DFT results

Calculations on AuCuAlInTe<sub>4</sub> [C2] with PET-OMat-S (machine-learned potential) yield an excess enthalpy over a mechanical mixture of I-4 AuCuIn<sub>2</sub>Te<sub>4</sub> and I-4 AuCuAl<sub>2</sub>Te<sub>4</sub> of 4.904 meV per atom.
Calculations on Au2Cu2Al3InTe8 [C2] with hybrid DFT (HSE06) (remark: doubtful: it includes the strain energy of another functional's geometry) yield an excess enthalpy over a mechanical mixture of I-4 AuCuIn<sub>2</sub>Te<sub>4</sub> and I-4 AuCuAl<sub>2</sub>Te<sub>4</sub> of 4.486 meV per atom.